First-principles data

a freestanding (100)-oriented antipolar Pbca ZrO2 thin film with a thickness of 6 cation layers (indices for (a, b, c) = (10.1, 5.3, 5.1) Å, 1 H2O(ads) per 27 Å² on each side) was studied in r2SCAN+rVV10 (remark: not checked against measurements), where its CN_eff (cation layer 1 from the surface, two-face average) equals 6.0, its CN_eff (cation layer 2 from the surface, two-face average) equals 6.8 and its CN_eff (cation layer 3 from the surface, two-face average) equals 6.9.